a-Ti0.50Si0.50/Si interface model 10 with B_Si in plane 5 (site 2, 4 Si in the first shell) | HSE06 + SOC | E_seg (bulk → site) -0.6 eV | electron barrier height shift 1.276 eV
O/Zr(0001) at -3% strain | the mean of r²SCAN and BEEF-vdW | adsorption energy E_ads of O at 1/4 monolayer -5.85 eV | work function at 1/4 ML relative to the clean surface -0.13 eV | energy change ΔE for reversing the order of the top two layers beneath an oxygen adlayer 0.00 eV/atom
O2 on a Pt monolayer on Ir(111) with 3/8 ML of preadsorbed O away from the pair | the mean of r²SCAN and BEEF-vdW (remark: may be unconverged) | surface work function (WF) before interaction with the incident O2 6.23 eV
C-doped Σ27(552) Mo grain boundary (form 2, one C in interstice 2, one substituting for Mo at the open site) | r²SCAN (our DFT code, on a learned potential's structure, mesh ang: 28, transmission mesh ang: 130) | area-specific resistance (ASR) 1.058 fΩ m²
Se_Si at the a-Ti0.50(Si,Ge)0.50/Si0.5Ge0.5 interface (wide sample 3, layer 3, site 2, nearest neighbors: 3 Ge, 1 Si) | HSE06 + SOC | E_seg (bulk → site) -1.43 eV | electron barrier height shift -0.447 eV
oxygen on a monolayer of Tc on Pd(111) at +2% strain | the mean of r²SCAN and BEEF-vdW | adsorption energy E_ads of O at 1/4 monolayer -4.10 eV | ΔE_ads(O, 1/4 → 1/2 ML) -3.56 eV | ΔE_ads(O, 1/2 → 1 ML) -3.08 eV | work function at 1/4 ML relative to the clean surface -0.06 eV | ν_⊥(O) at 1/4 ML 429 cm^-1 | energy change ΔE for reversing the order of the top two layers beneath an oxygen adlayer 0.71 eV/atom
O/Ti(0001) (100 L O2 at 350 K) | kinetic Monte Carlo on the mean of r²SCAN and BEEF-vdW (remark: a bulk oxide is more stable) | O coverage 0.99 ML
S dopant occupying Si site 2 in layer 3 of an amorphous Ti0.50(Si,Ge)0.50 contact to Si0.5Ge0.5 (1 Ge and 3 Si nearest neighbors, sample 13) | r2SCAN | dopant-induced volume change 5.51 Å3 | residual energy after dopant removal 0.00098 eV | magnitude of the volume change remaining once the dopant is removed 0.10 Å3
substitutional Al on Si site 5 (6 Ti and 2 Si neighbors) in the film of the amorphous Ti0.62Si0.38/Si contact (sample 1) | r2SCAN | dopant-induced volume change 7.44 Å3 | residual energy after dopant removal 0.00022 eV | magnitude of the volume change remaining once the dopant is removed 0.079 Å3
insertion of AlH into the H3Si–OH bond | MP2 (PySCF) | ΔE_rxn -172.72 kJ/mol
S for Si in plane 2 (site 2, with 4 Si as neighbours) at a contact of amorphous Pt0.50Si0.50 on Si, sample 4 | r2SCAN | dopant-induced volume change 4.40 Å3 | residual energy after dopant removal 0.00061 eV | magnitude of the volume change remaining once the dopant is removed 0.13 Å3
a-Ti0.33Si0.67/Si interface model 4 with Sn_Si in plane 2 (site 2, 4 Si in the first shell) | r²SCAN (VASP, unrelaxed) | E_seg (bulk → site) -0.04 eV | electron barrier height shift -0.013 eV